Computed values

With a mean-field microkinetic model on r²SCAN+rVV10//rev-vdW-DF2 (worse than guessing on published processes), we obtain for thermally activated ALD of MoSi2 on the silicon-terminated (10-11) plane of its hexagonal form, dosing MoBr4 and then Si2H6 (doses: 10 Pa for 2 s then 100 Pa for 10 s, with 5 s purges) (remark: this model missed its lab check; growth from the precursor alone may be false; some by-products' volatility is assumed; saturation is unsure, as dense layers rebuild the surface; a dose's limit may be the assumed depth at some temperatures; near this end, the outcome rests on a by-product's vapour pressure, which is very unsure) an ALD window upper limit (scan range 50–400 °C) of 400 °C.
Calculations on thermal atomic layer deposition of Ru on Ru(10-11) from Ru(dmbd)(CO)3 and HCOOH, with the metal precursor dosed first (doses: 10 Pa for 2 s then 100 Pa for 10 s, with 5 s purges, dmbd: 2,3-dimethylbutadiene) with a mean-field microkinetic model on rev-vdW-DF2 (worse than guessing on published processes) (remark: this model missed its lab check; the precursor already loosens a ligand as it lands; the model has no sink for the precursor's carbon, so any that stays limits growth; no sign that the precursor is stable; the precursor may go on decomposing, so the real window may end far lower; the film may be impure) yield an ALD window upper limit (scan range 50–400 °C) of 400 °C.
Calculations on plasma-free ALD of Rh on Rh(211) with (ethylcyclopentadienyl)(1,3-cyclohexadiene)Rh(I) pulsed first, O2 second and H2 third (doses: 10 Pa for 2 s then 100 Pa for 10 s then 100 Pa for 10 s, with 5 s purges, chd: 1,3-cyclohexadiene) with a mean-field microkinetic model on RPBE//rev-vdW-DF2 (worse than guessing on published processes) (remark: this model missed its lab check; every site acts as a step edge in the model; the precursor already loosens a ligand as it lands; the model has no sink for the precursor's carbon, so any that stays limits growth; no sign that the precursor is stable; saturation is unsure, as dense layers rebuild the surface; near this end, growth that counts as self-limited may still rise with the dose) yield an ALD window upper limit (scan range 50–400 °C) of 175 °C.
Calculations on thermal ALD of Mo2N on Mo/N-terminated β-Mo2N(001) from MoF5, then NH3, then H2 (doses: 10 Pa for 2 s then 100 Pa for 10 s then 100 Pa for 10 s, with 5 s purges) with a mean-field microkinetic model on RPBE//rev-vdW-DF2 (worse than guessing on published processes) (remark: this model missed its lab check; the model lacks some of a nitride's states, so a lack of growth may be false; growth from the precursor alone may be false; saturation is unsure, as dense layers rebuild the surface; near this end, a gap in growth may be false, as a full layer can jam in the model) yield an ALD window upper limit (scan range 50–400 °C) of 375 °C.